First-principles data

Crystal & Space group & Theory & Heat of formation [eV atom⁻¹] \\
\hline
Dy2ScInO & No. 123 & SevenNet-l3i5 (machine-learned potential) & -1.53 \\